{"formula": "Fm-3m NaI(100) on Fm-3m SnF3(100)", "xc": "r²SCAN+rVV10 with HSE06 band edges", "VBO (NaI relative to SnF3) [eV]": 1.89, "CBO (NaI relative to SnF3) [eV]": 2.39}
{"formula": "CdTe/Zn0.1875Mg0.8125Te on CdTe(001)", "xc": "HSE06 + spin-orbit coupling", "CBO (Zn0.1875Mg0.8125Te relative to CdTe) [eV]": 0.861, "VBO (CdTe relative to Zn0.1875Mg0.8125Te) [eV]": 0.486, "calculated E_g(CdTe) [eV]": 1.27, "calculated E_g(Zn0.1875Mg0.8125Te) [eV]": 2.61}